Formula & System & Theory & Remark & Nuclear quadrupole coupling constant C_Q of ¹⁷O [MHz] & Quadrupole asymmetry parameter η \\
\hline
amorphous InGaZnO4 (cooled at 3 K/ps) & O atom (bonded to 2 In and 1 Ga at 1.85 to 2.11 Å), defect-free, quenched sample 4 & r2SCAN meta-GGA & such values missed their lab check; a learned potential made the glass & 5.08 & 0.13 \\